Calculations on decomposition of surface-bound cyclo[C(CH(CH3)2)CH(O)CHC(CH2)CHCH] to adsorbed cyclo[C(C(CH3)2)CH(O)CHC(CH2)CHCH] and adsorbed H over Ru(0001) with harmonic transition-state theory on rev-vdW-DF2 (remark: this method missed its lab check on barriers) yield a log10(k1/s⁻¹), forward step, T = 200 °C of 6.4, a log10(k1/s⁻¹), forward step, T = 300 °C of 7.6, a log10(k1/s⁻¹), forward step, T = 400 °C of 8.4 and a log₁₀(k_−1/s⁻¹), reverse step, per site with θ = 1 for each reacting adsorbate, T = 300 °C of 6.6. With harmonic transition-state theory on optB88-vdW//rev-vdW-DF2, we obtain for MoOBr* → MoO* + Br* on the Mo/N-terminated β-Mo2N(001) surface (remark: the same calculation in rev-vdW-DF2 missed its lab check on barriers; the saddle has no imaginary mode on a rigid slab) a log10(k1/s⁻¹), forward step, T = 200 °C of 5.1, a log10(k1/s⁻¹), forward step, T = 300 °C of 6.5, a log10(k1/s⁻¹), forward step, T = 400 °C of 7.4 and a log₁₀(k_−1/s⁻¹), reverse step, per site with θ = 1 for each reacting adsorbate, T = 300 °C of 11.7. Calculations on CHC* → CH* + C* on Rh(111) with harmonic transition-state theory on rev-vdW-DF2 (remark: this method missed its lab check on barriers) yield a log10(k1/s⁻¹), forward step, T = 200 °C of 3.6, a log10(k1/s⁻¹), forward step, T = 300 °C of 5.2, a log10(k1/s⁻¹), forward step, T = 400 °C of 6.3 and a log₁₀(k_−1/s⁻¹), reverse step, per site with θ = 1 for each reacting adsorbate, T = 300 °C of 1.3. Calculations on the surface reaction Al(iPr-amd)(CH3)2(ads) → Al(CH3)2(ads) + iPr-amd(ads) on NiAl(110) (Al/Ni termination) (iPr-amd: N,N'-diisopropylacetamidinate) with harmonic transition-state theory on rev-vdW-DF2 (remark: this method missed its lab check on barriers) yield a log10(k1/s⁻¹), forward step, T = 200 °C of 9.4, a log10(k1/s⁻¹), forward step, T = 300 °C of 9.6, a log10(k1/s⁻¹), forward step, T = 400 °C of 9.7, a log₁₀(k_−1/s⁻¹), reverse step, per site with θ = 1 for each reacting adsorbate, T = 300 °C of 7.6 and a base-10 logarithm of the reactive sticking coefficient at 300 °C of -2.0. With harmonic transition-state theory on optB88-vdW//rev-vdW-DF2, we obtain for Ir(CH3C(O)CC(CH3)O)(acac)* → Ir(acac)* + CH3C(O)CC(CH3)O* on the Ir(211) surface (acac: acetylacetonate) (remark: the same calculation in rev-vdW-DF2 missed its lab check on barriers) a log10(k1/s⁻¹), forward step, T = 200 °C of 2.7, a log10(k1/s⁻¹), forward step, T = 300 °C of 4.3, a log10(k1/s⁻¹), forward step, T = 400 °C of 5.4 and a log₁₀(k_−1/s⁻¹), reverse step, per site with θ = 1 for each reacting adsorbate, T = 300 °C of 3.2. Calculations on CN(ads) → C(ads) + N(ads) on Mo(110) with harmonic transition-state theory on rev-vdW-DF2 (remark: this method missed its lab check on barriers) yield a log10(k1/s⁻¹), forward step, T = 200 °C of -1.8, a log10(k1/s⁻¹), forward step, T = 300 °C of 0.8, a log10(k1/s⁻¹), forward step, T = 400 °C of 2.7 and a log₁₀(k_−1/s⁻¹), reverse step, per site with θ = 1 for each reacting adsorbate, T = 300 °C of -4.1. With harmonic transition-state theory on rev-vdW-DF2, we obtain for the reaction Si2Cl6* → 2 SiCl3* on Si-terminated tetragonal MoSi2(112) (remark: this method missed its lab check on barriers; the path may rise further; only an estimate, as no saddle converged) a log10(k1/s⁻¹), forward step, T = 200 °C of 6.9, a log10(k1/s⁻¹), forward step, T = 300 °C of 7.8, a log10(k1/s⁻¹), forward step, T = 400 °C of 8.5, a log₁₀(k_−1/s⁻¹), reverse step, per site with θ = 1 for each reacting adsorbate, T = 300 °C of -7.1 and a base-10 logarithm of the reactive sticking coefficient at 300 °C of -4.5. Calculations on CH3NH(ads) → CH3(ads) + NH(ads) on mixed-terminated (Ni/Si) NiSi(111) with harmonic transition-state theory on rev-vdW-DF2 (remark: this method missed its lab check on barriers) yield a log10(k1/s⁻¹), forward step, T = 200 °C of -7.3, a log10(k1/s⁻¹), forward step, T = 300 °C of -3.8, a log10(k1/s⁻¹), forward step, T = 400 °C of -1.3 and a log₁₀(k_−1/s⁻¹), reverse step, per site with θ = 1 for each reacting adsorbate, T = 300 °C of -11.9. With harmonic transition-state theory on rev-vdW-DF2, we obtain for CH2OH(ads) → CHOH(ads) + H(ads) on Al-terminated Al3Ti(110) (remark: this method missed its lab check on barriers) a log10(k1/s⁻¹), forward step, T = 200 °C of 3.7, a log10(k1/s⁻¹), forward step, T = 300 °C of 5.3, a log10(k1/s⁻¹), forward step, T = 400 °C of 6.4 and a log₁₀(k_−1/s⁻¹), reverse step, per site with θ = 1 for each reacting adsorbate, T = 300 °C of 10.3. With harmonic transition-state theory on rev-vdW-DF2, we obtain for the reaction CH3CH(CH3)NCHCNC(CH3)CH3* → CH3CH(CH3)NCHCNC(CH2)CH3* + H* on Si-terminated NiSi2(111) (remark: this method missed its lab check on barriers) a log10(k1/s⁻¹), forward step, T = 200 °C of 6.6, a log10(k1/s⁻¹), forward step, T = 300 °C of 7.9, a log10(k1/s⁻¹), forward step, T = 400 °C of 8.8 and a log₁₀(k_−1/s⁻¹), reverse step, per site with θ = 1 for each reacting adsorbate, T = 300 °C of 5.9. Calculations on the reaction TiBr4* + Si* → TiBr3* + SiBr* on Si-terminated C54-TiSi2(111) precovered with 8.8 Si per nm² (1.36 nm² cell) with harmonic transition-state theory on rev-vdW-DF2 (remark: this method missed its lab check on clean surfaces' barriers; may be too fast, as any rise to the separated fragments isn't counted) yield a log10(kf/s⁻¹) at 200 °C, per site at unit coverages of 5.4, a log10(kf/s⁻¹) at 300 °C, per site at unit coverages of 6.6 and a log10(kf/s⁻¹) at 400 °C, per site at unit coverages of 7.5. Calculations on the RuCl(CO)* ⟶ RuCl* + CO* dissociation on the mixed Ru/Si-terminated (110) facet of RuSi (CsCl type) with harmonic transition-state theory on optB88-vdW//rev-vdW-DF2 (remark: the same calculation in rev-vdW-DF2 missed its lab check on barriers) yield a log10(k1/s⁻¹), forward step, T = 200 °C of 3.6, a log10(k1/s⁻¹), forward step, T = 300 °C of 5.1, a log10(k1/s⁻¹), forward step, T = 400 °C of 6.2 and a log₁₀(k_−1/s⁻¹), reverse step, per site with θ = 1 for each reacting adsorbate, T = 300 °C of 6.9. Calculations on the elementary step CH3NH* + * → CH3* + NH* on tetragonal WSi2(112) with Si termination with harmonic transition-state theory on rev-vdW-DF2 (remark: this method missed its lab check on barriers; the surface itself rearranges) yield a log10(k1/s⁻¹), forward step, T = 200 °C of -11.6, a log10(k1/s⁻¹), forward step, T = 300 °C of -7.4, a log10(k1/s⁻¹), forward step, T = 400 °C of -4.4 and a log₁₀(k_−1/s⁻¹), reverse step, per site with θ = 1 for each reacting adsorbate, T = 300 °C of -14.0.